* ordered Ta$_{0.5}$Nb$_{0.5}$ (space group Fd-3m, No. 227): BEEF-vdW lowest optical phonon frequency at Γ (imaginary shown as negative) 140.3 1/cm
* SrGa$_2$O$_4$ (strontium gallate) (space group Fd-3m, No. 227), keeping the SrSc$_2$O$_4$ lattice: DFT-r2SCAN lowest optical phonon frequency at Γ (imaginary shown as negative) -116.1 1/cm, average high-frequency dielectric constant 4.018, direction-averaged n(0) 2.005, optical anisotropy Δn (n$_e$ − n$_o$) 0.000
* Co3InN (space group Pm-3m), on the lattice of Co3PdN: DFT-HSE06 lowest optical phonon frequency at Γ (imaginary shown as negative) 170.4 1/cm
* Ba$_2$HgGe (space group Fm-3m, No. 225), keeping the Sr$_2$HgGe lattice: DFT-r2SCAN lowest optical phonon frequency at Γ (imaginary shown as negative) 69.20 1/cm
* Nb$_2$Pd (space group I4/mcm, No. 140), keeping the Nb$_2$Ni lattice: DFT-HSE06 lowest optical phonon frequency at Γ (imaginary shown as negative) 71.07 1/cm
* Na$_2$MoO$_2$Se$_2$ (space group C2/c, No. 15), keeping the Na$_2$MoO$_2$S$_2$ lattice: DFT-HSE06 (remark: doubtful: it relaxed to a cell whose proportions differ from the given one's by over 8%) lowest optical phonon frequency at Γ (imaginary shown as negative) 30.17 1/cm
* RhPdZnAl (space group P4mm): DFT-PBEsol lowest optical phonon frequency at Γ (imaginary shown as negative) 126.1 1/cm
* Zr$_2$ZnSi$_2$ (space group C2/c, No. 15): DFT-PBEsol lowest optical phonon frequency at Γ (imaginary shown as negative) 117.7 1/cm
* Sc$_4$Sb$_3$Se (space group Pmm2, No. 25): DFT-r2SCAN lowest optical phonon frequency at Γ (imaginary shown as negative) 78.90 1/cm
* BaTiO$_3$ (barium titanate) (space group R-3, No. 148): SOGGA lowest optical phonon frequency at Γ (imaginary shown as negative) 111.1 1/cm, average high-frequency dielectric constant 5.012, direction-averaged n(0) 2.239, optical anisotropy Δn (n$_e$ − n$_o$) -0.143 [observed: BaTiO3 (P4mm): electronic permittivity 5.76 (approximate, square of visible refractive index 2.4), refractive index 2.365 (at 546 nm); BaTiO3 (tetragonal, P4mm): size of the birefringence 0.072 (single crystal, at 546.1 nm)]
* MnRh$_2$Ga (space group Fm-3m, No. 225): DFT-r2SCAN lowest optical phonon frequency at Γ (imaginary shown as negative) 189.5 1/cm
* MgZnTe2 (space group I-42d), +0.5% biaxial strain in the (110) plane: HSEsol+SOC lowest optical phonon frequency at Γ (imaginary shown as negative) 55.84 1/cm
* W$_2$P$_3$ (space group P-6m2, No. 187): PET-MAD-S 1.6 (machine-learned potential) lowest optical phonon frequency at Γ (imaginary shown as negative) 114.6 1/cm
* In2B2P3As (space group P-4m2): HSE12s lowest optical phonon frequency at Γ (imaginary shown as negative) 39.00 1/cm
* CaZrN$_2$ (space group R-3m, No. 166), pressure: 3 GPa: DFT-PBEsol lowest optical phonon frequency at Γ (imaginary shown as negative) 155.6 1/cm, average lattice thermal conductivity at 300 K 16.70 W/(m K), basal-plane (⊥ c) lattice thermal conductivity at T = 300 K 19.09 W/(m K), lattice thermal conductivity κ$_L$ along c at 300 K 11.92 W/(m K), mean phonon thermal conductivity κ$_{ph}$ at 300 K, excluding phonon-isotope scattering 17.29 W/(m K)
* PtCuAl (space group Imm2, No. 44): EAM (force field) (remark: doubtful: it relaxed to a cell whose proportions differ from the given one's by over 8%) lowest optical phonon frequency at Γ (imaginary shown as negative) 102.8 1/cm
* LaMgAuAg (space group R3m, No. 160): DFT-PBEsol lowest optical phonon frequency at Γ (imaginary shown as negative) 79.76 1/cm, phonon-induced electrical resistivity parallel to the basal plane at 300 K 16.86 μΩ·cm, c-axis electron-phonon resistivity at 300 K 37.95 μΩ·cm, electron-phonon coupling parameter 0.433, mean free path of electrons at 300 K 6.097 nm
* Au3Ag (space group Pmm2): DFT-r2SCAN lowest optical phonon frequency at Γ (imaginary shown as negative) 45.28 1/cm
* NaSrZnBi (space group F-43m, No. 216), keeping the NaSrHgBi lattice: SevenNet-0 (machine-learned potential) lowest optical phonon frequency at Γ (imaginary shown as negative) 46.42 1/cm
* WFe$_5$ (space group P-62m, No. 189): DFT-HSE06 lowest optical phonon frequency at Γ (imaginary shown as negative) 150.3 1/cm
* AuCuSc$_2$O$_4$ (space group P-6m2, No. 187), pressure: 4 GPa: DFT-r2SCAN lowest optical phonon frequency at Γ (imaginary shown as negative) 43.57 1/cm
* Zr$_2$P$_2$O (space group C2/m, No. 12): PET-MAD-S 1.6 (machine-learned potential) lowest optical phonon frequency at Γ (imaginary shown as negative) 93.05 1/cm
* In4AsPBi2 (space group I-4), +0.75% biaxial strain in the (001) plane: DFT-PBEsol lowest optical phonon frequency at Γ (imaginary shown as negative) 30.86 1/cm
* PtAgCu (space group P3m1, No. 156): DFT-PBEsol lowest optical phonon frequency at Γ (imaginary shown as negative) 67.27 1/cm, phonon-induced electrical resistivity parallel to the basal plane at 300 K 3.274 μΩ·cm, c-axis electron-phonon resistivity at 300 K 3.921 μΩ·cm, electron-phonon coupling parameter 0.157, mean free path of electrons at 300 K 28.35 nm